Computed values

Calculations on the gas-phase dissociative ionization e⁻ + HfF3(OH) → HfF3⁺ + OH + 2 e⁻ with r2SCAN-D4//ωB97X-D3(BJ) (remark: not checked against measurements) yield a thermochemical reaction threshold ΔE(0 K) of 13.70 eV.

Calculations on dissociative electron ionisation of an isolated SiF2(NiPr2) molecule giving neutral SiF(NiPr2), F⁺ and 2 outgoing electrons with r2SCAN-D4//ωB97X-D3(BJ) (remark: not checked against measurements) yield a thermochemical reaction threshold ΔE(0 K) of 22.28 eV.

Calculations on the gas-phase ion-pair formation e⁻ + Ta(NtBu)Br3 → Ta(NtBu)Br2⁺ + Br⁻ + e⁻ with PBE0-D3(BJ)//ωB97X-D3(BJ) (remark: not checked against measurements) yield a thermochemical reaction threshold ΔE(0 K) of 8.49 eV.

With B2GP-PLYP-D3(BJ)//ωB97X-D3(BJ), we obtain for the gas-phase dissociative electron attachment e⁻ + AgMe → Ag⁻ + CH3 (remark: not checked against measurements) a thermochemical reaction threshold ΔE(0 K) of 0.63 eV.

With ωB97M-V//ωB97X-D3(BJ), we obtain for the gas-phase dissociative electron attachment e⁻ + CH2FCH=CH2 → allyl⁻ + F (parent molecule: 3-fluoropropene, allyl: allyl radical) (remark: not checked against measurements) a thermochemical reaction threshold ΔE(0 K) of 3.68 eV.

Calculations on the gas-phase dissociative ionization e⁻ + CrO2Cl(NH2) → CrO2Cl⁺ + NH2 + 2 e⁻ with r2SCAN-D4//ωB97X-D3(BJ) (remark: not checked against measurements) yield a thermochemical reaction threshold ΔE(0 K) of 13.50 eV.

With r2SCAN-D4//ωB97X-D3(BJ), we obtain for the gas-phase dissociative ionization e⁻ + SnMe3 → SnMe2 + CH3⁺ + 2 e⁻ (remark: not checked against measurements) a thermochemical reaction threshold ΔE(0 K) of 11.76 eV.

Calculations on the gas-phase dissociative electron attachment e⁻ + SnF(OH) → SnF⁻ + OH with B2GP-PLYP-D3(BJ)//ωB97X-D3(BJ) (remark: not checked against measurements) yield a thermochemical reaction threshold ΔE(0 K) of 3.07 eV.

With ωB97M-V//ωB97X-D3(BJ), we obtain for the gas-phase dissociative ionization e⁻ + 2-C4F8 → CF3CFCF + CF3⁺ + 2 e⁻ (parent molecule: (E)-octafluoro-2-butene) a thermochemical reaction threshold ΔE(0 K) of 13.42 eV.

With B2GP-PLYP-D3(BJ)//ωB97X-D3(BJ), we obtain for the gas-phase dissociative electron attachment e⁻ + In(C5Me5)Me → In(C5Me5) + CH3⁻ (remark: not checked against measurements) a thermochemical reaction threshold ΔE(0 K) of 0.25 eV.

With B2GP-PLYP-D3(BJ)//ωB97X-D3(BJ), we obtain for the gas-phase ion-pair formation e⁻ + ZrF4(PMe3) → ZrF3(PMe3)⁺ + F⁻ + e⁻ (remark: not checked against measurements) a thermochemical reaction threshold ΔE(0 K) of 8.79 eV.

Calculations on the gas-phase reaction e + MoH5 → MoH4⁺ + H + 2e with rearrangement of the fragment ion with B2GP-PLYP-D3(BJ)//ωB97X-D3(BJ) (remark: not checked against measurements) yield a thermochemical reaction threshold ΔE(0 K) of 9.95 eV.